First-principles data

## Al2Co2Ti (space group R3m, rhombohedral)
r²SCAN results
near-Fermi-level density of states (DOS, window half-width ≈ 0.4 eV): 0.826 states/eV per atom
DOS spin polarization near EF: -26.85 %
maximum local spin moment: 1.071 Bohr magnetons

## Zn3La2Ba (space group P4/mmm, tetragonal), neutral zinc-on-lanthanum antisite defect (Zn_La), 24-atom cell
r2SCAN+SOC results
near-Fermi-level density of states (DOS, window half-width ≈ 0.4 eV): 0.844 states/eV per atom

## Al3AuCa3Ge2 (space group P31m, trigonal), lead incorporated on the aluminum sublattice (Pb_Al), 1 in 9
LDA results
near-Fermi-level density of states (DOS, window half-width ≈ 0.4 eV): 0.253 states/eV per atom

## ZnCaBa, (110)-oriented film, about 11 Å thick, with Eu for the outermost Ba
GGA-PBEsol results
average nearest-neighbor distance ⟨dNN⟩: 3.109 Å
thickness d from the bottommost to the topmost atom: 8.232 Å
separation between a replacement atom and the closest atom in the rest of the thin film: 3.089 Å